First-principles data

| crystal | symmetry | method | result |
|---|---|---|---|
| Ni2PdSc4 | R-3m | r2SCAN meta-GGA | ⟨q_Bader⟩(Sc) 1.43 e; ⟨q_Bader⟩(Ni) -2.01 e; ⟨q_Bader⟩(Pd) -1.72 e |
| Cu5In2Mn | P4/mmm | r2SCAN meta-GGA | ⟨q_Bader⟩(Mn) 0.60 e; ⟨q_Bader⟩(Cu) -0.22 e; ⟨q_Bader⟩(In) 0.24 e |
| Rh2TaTi3 | P4/mmm | r2SCAN meta-GGA | ⟨q_Bader⟩(Ti) 1.26 e; ⟨q_Bader⟩(Ta) -0.80 e; ⟨q_Bader⟩(Rh) -1.49 e |
| Cu4MnPd5 | P4/mmm | r2SCAN meta-GGA | ⟨q_Bader⟩(Mn) 0.88 e; ⟨q_Bader⟩(Pd) -0.37 e; ⟨q_Bader⟩(Cu) 0.24 e |
| GeHgSe | P21/m | r2SCAN+rVV10 | ⟨q_Bader⟩(Hg) 0.01 e; ⟨q_Bader⟩(Ge) 0.68 e; ⟨q_Bader⟩(Se) -0.69 e |
| Nb3V | Fm-3m | r2SCAN meta-GGA | ⟨q_Bader⟩(Nb) -0.09 e; ⟨q_Bader⟩(V) 0.26 e |
| Co3Mg2O8 | P63mc | r2SCAN+U | ⟨q_Bader⟩(Mg) 1.76 e; ⟨q_Bader⟩(Co) 1.67 e; ⟨q_Bader⟩(O) -1.07 e |
| PdSiTe4 | C2/m | r2SCAN+rVV10 | ⟨q_Bader⟩(Pd) -0.14 e; ⟨q_Bader⟩(Si) 0.75 e; ⟨q_Bader⟩(Te) -0.15 e |
| monoclinic F6KRb2Y | - | r2SCAN meta-GGA | ⟨q_Bader⟩(Rb) 0.91 e; ⟨q_Bader⟩(K) 0.89 e; ⟨q_Bader⟩(Y) 2.36 e; ⟨q_Bader⟩(F) -0.84 e |
| MgNiZn11 | C2/m | r2SCAN meta-GGA | ⟨q_Bader⟩(Mg) 1.62 e; ⟨q_Bader⟩(Ni) -0.47 e; ⟨q_Bader⟩(Zn) -0.10 e |
| Hg3SbI3 | Pm | r2SCAN+rVV10 | ⟨q_Bader⟩(Hg) 0.21 e; ⟨q_Bader⟩(Sb) 0.40 e; ⟨q_Bader⟩(I) -0.34 e |
| RbNa6Hg4 | P-6m2 | r2SCAN meta-GGA | ⟨q_Bader⟩(Rb) 0.66 e; ⟨q_Bader⟩(Na) 0.73 e; ⟨q_Bader⟩(Hg) -1.26 e |
| AsCo2NSr | Cmcm | r2SCAN meta-GGA | ⟨q_Bader⟩(Sr) 1.41 e; ⟨q_Bader⟩(Co) 0.39 e; ⟨q_Bader⟩(As) -0.81 e; ⟨q_Bader⟩(N) -1.39 e |
| Pd4Rb2S17U6 | P4/mnc | r2SCAN meta-GGA | ⟨q_Bader⟩(Rb) 0.85 e; ⟨q_Bader⟩(Pd) 0.26 e; ⟨q_Bader⟩(U) 2.12 e; ⟨q_Bader⟩(S) -0.91 e |
| SrMg2GaSi | I4mm | r2SCAN meta-GGA | ⟨q_Bader⟩(Sr) 1.36 e; ⟨q_Bader⟩(Mg) 1.43 e; ⟨q_Bader⟩(Ga) -2.00 e; ⟨q_Bader⟩(Si) -2.23 e |
| PtRhS4 | C2/m | r2SCAN+rVV10 | ⟨q_Bader⟩(Pt) 0.51 e; ⟨q_Bader⟩(Rh) 0.60 e; ⟨q_Bader⟩(S) -0.28 e |